Calculated properties

crystal & symmetry & case & method & result \\
\hline
Cu5SnSi & P4/mmm & - & DFT-PBEsol & stiffness matrix element C33 196.1 GPa; stiffness matrix element C44 58.45 GPa; Poisson's ratio (Hill) 0.342; longitudinal wave velocity of the polycrystalline aggregate 4.943 km/s; isotropic aggregate VS 2.423 km/s; ΘD (elastic) 338.8 K \\
Co3Cr & #221 & - & DFT-r2SCAN & net magnetic moment μ 1.2 Bohr magnetons per atom \\
Ga2SiS & #122 & - & PET-OMAD-S+D3(BJ) (machine-learned potential) & stiffness matrix element C44 43.03 GPa; Poisson's ratio (Hill) 0.290; longitudinal wave velocity of the polycrystalline aggregate 5.300 km/s; isotropic aggregate VS 2.884 km/s; ΘD (elastic) 349.0 K \\
Au2NbHf5 & #115 & - & DFT-PBEsol & bulk elastic modulus 150 GPa \\
moncheite (platinum ditelluride) & - & applied [1-100]–[11-20] shear of +2.25% & PET-MAD-S 1.6 (machine-learned potential) & minimum optical phonon frequency ω_min at the Γ point (imaginary modes negative) 101.3 1/cm \\
NiWF6 & R-3 & - & PBEsol0 & calculated VBM–CBM gap 2.7 eV \\
Ca2Ti2SnSiO10 & C2 & - & DFT-HSE06 & cell parameter a 6.785 Å; cell parameter along the b axis 8.894 Å; cell parameter along the c axis 7.243 Å; theoretical density 4.036 g/cm3; average nearest-neighbor distance 1.868 Å; lattice parameter β (conventional cell) 114.7 ° \\
TiZrHfSeS5 & #8 & - & rVV10 & average volume per atom 22 Å³ per atom \\